Computed values

compound  space group  system  functional  result
ordered CaAuAs₀.₅P₀.₅  Cm, #8  -  HISS  calculated band gap Eg 0.00 eV
ordered Sn₀.₂Si₀.₈C  P3m1, #156  -  DFT-PBEsol  lowest zone-center optical phonon frequency (negative if imaginary) 100.4 cm⁻¹; relative permittivity εr (electronic contribution, averaged over directions) 7.674; orientation-averaged phonon thermal conductivity at 300 K 140.3 W/m·K; lattice thermal conductivity κ⊥ (normal to c) at 300 K 183.7 W/m·K; average κL at 300 K (isotopically pure) 175.1 W/m·K; direction-averaged n(0) 2.770
Nb₂RuNi  P4/mmm, #123  constrained to the W₂RuNi lattice  DFT-HSE06  electronic density of states near the Fermi level (within about 0.2 eV) 0.637 states/eV per atom; spin polarisation near the Fermi level -3.92 %; maximum spin magnetic moment on a single atom 0.204 Bohr magnetons
AlZr₂Sn  I4/mmm, #139  -  r²SCAN+SOC  enthalpy of formation -0.49 eV/atom
ZnLaAg₂  R3̄m, #166  constrained to the MgLaAg₂ lattice  WC  lowest zone-center optical phonon frequency (negative if imaginary) 61.45 cm⁻¹
KLuTe2  R-3m  -  DFT (LDA)  volume 31.6 Å³ per atom
LaMgAg₂In₂  P3̄m1, #164  -  SG4  volume 22.9 Å³ per atom
NaCu₃O₂  P3̄m1, #164  -  TASK  hole conductivity effective mass (directional harmonic mean) 0.947 m_e